Fe₂Pd₈Ni (C2/m) | MACE-MPA-0 (machine-learned potential) | ΔHf -0.1 eV per atom
In₂Ga₂NAs₃ (P3m1) | SevenNet-0 (machine-learned potential) | ΔHf 0.0 eV per atom